Computed values

Within LDA, Cu$_{2}$InO$_{4}$Sc in C2/m, monoclinic (remark: doubtful: it includes the strain energy of another functional's geometry) is found to have a formation energy per atom of -1.96 eV atom⁻¹.

Within PBEsol, CuS$_{2}$Sc in P$\bar{4}$2$_{1}$m, tetragonal is found to have a formation energy per atom of -1.33 eV atom⁻¹.